1. δ-Al₃Pd₂: r2SCAN+rVV10 (remark: doubtful: it includes the strain energy of another functional's geometry) formation energy per atom -0.80 eV/atom